We ran r2SCAN on PdSr in Cmcm and found that its magnetic moment per atom is 0.00 μB per atom.

We ran r2SCAN+U on MoAlLi₂O₄ in P2/c and found that its magnetic moment per atom is 0.00 μB per atom.

We ran HSE06 on YLuLi₂Te₄ in R3̄m and found that its magnetic moment per atom is 0.00 μB per atom.

When FeMnYO₄ in R3m is calculated with r2SCAN+U, the magnetic moment per atom is 0.00 μB per atom.

When HfNaRbO₃ in Cmcm is calculated with r2SCANh, the magnetic moment per atom is 0.00 μB per atom.

We ran r2SCAN on CrAlF₆ in Imma and found that its magnetic moment per atom is 0.00 μB per atom.

When LaPdBi in F-43m is calculated with r2SCAN, the magnetic moment per atom is 0.00 μB per atom.

When Ca₂SrN₂ in Pbcn is calculated with r2SCAN, the magnetic moment per atom is 0.00 μB per atom.

When FeMnSe₂ in I4̄2d is calculated with r2SCAN, the magnetic moment per atom is 0.25 μB per atom.

We ran HSE06 on KSiBO₄ in C2 and found that its magnetic moment per atom is 0.00 μB per atom.

When Mo₂NbO₆ in Pc is calculated with r2SCAN+U, the magnetic moment per atom is 0.00 μB per atom.

We ran r2SCAN on AuCaP in F4̄3m and found that its magnetic moment per atom is 0.00 μB per atom.

When β-VTeO₄ is calculated with r2SCANh, the magnetic moment per atom is 0.17 μB per atom.

We ran r2SCAN on LiBiO3 in R3c and found that its magnetic moment per atom is 0.00 μB per atom.

When Pt₂ZnMgO₆ in R3 is calculated with r2SCAN, the magnetic moment per atom is 0.00 μB per atom.

When NaY2CuS4 in C2/m is calculated with r2SCAN, the magnetic moment per atom is 0.00 μB per atom.